Within DFT (PBE), a neutral S$_{\mathrm{P}}$ center in hexagonal Nb$_4$C$_2$PS (space group P$\bar{6}$m2) (+2.4% biaxial strain in the (0001) plane, 32-atom supercell) is found to have an average displacement of first-nearest-neighbor atoms away from the defect site of 0.032 Å and a maximum host-atom displacement Δr$_{max}$ of 0.034 Å.
Within DFT (PBEsol), a neutral V$_{\mathrm{Cd}}$ center (site 2 of 6) in trigonal Cd$_6$SSe$_2$Te$_3$ (space group P3m1) (36-atom supercell) is found to have an average displacement of first-nearest-neighbor atoms away from the defect site of -0.172 Å and a maximum host-atom displacement Δr$_{max}$ of 0.368 Å.
Within DFT (PBEsol), a neutral V$_{\mathrm{Te}}$ center in rhombohedral germanium telluride (+1.6% biaxial strain in the (0001) plane, 32-atom supercell) is found to have an average displacement of first-nearest-neighbor atoms away from the defect site of -0.216 Å and a maximum host-atom displacement Δr$_{max}$ of 0.750 Å.
Within DFT (PBEsol), a neutral V$_{\mathrm{F}}$ center (next to 1 Mn and 2 Ni) in orthorhombic NiMnF$_4$ (space group Cmmm) (24-atom supercell) is found to have an average displacement of first-nearest-neighbor atoms away from the defect site of 0.004 Å and a maximum host-atom displacement Δr$_{max}$ of 0.102 Å.
A neutral V$_{\mathrm{Zn}}$ center (site 2 of 3) in trigonal ZnMgO$_2$ (space group P3m1) (36-atom supercell) was studied in DFT (PBE), where its average displacement of first-nearest-neighbor atoms away from the defect site equals 0.265 Å and its maximum host-atom displacement Δr$_{max}$ equals 0.327 Å.
Within DFT (PBEsol), a neutral V$_{\mathrm{C}}$ center (next to 3 Hf and 3 Mo) in rhombohedral MoZr$_2$Hf$_2$C$_5$ (space group R$\bar{3}$m) (30-atom supercell) is found to have an average displacement of first-nearest-neighbor atoms away from the defect site of 0.173 Å and a maximum host-atom displacement Δr$_{max}$ of 0.268 Å.
Within DFT (PBE), a neutral C vacancy (next to 1 Si and 3 Ta) in TaSiC2 (space group P63mc) (32-atom cell) is found to have an average displacement of first-nearest-neighbor atoms away from the defect site of -0.123 Å and a maximum host-atom displacement Δr$_{max}$ of 0.184 Å.
A neutral V$_{\mathrm{As}}$ center (site 2 of 3) in monoclinic GaIn$_3$PAs$_3$ (space group Pm) (32-atom supercell) was studied in DFT (PBE), where its average displacement of first-nearest-neighbor atoms away from the defect site equals -0.035 Å and its maximum host-atom displacement Δr$_{max}$ equals 0.663 Å.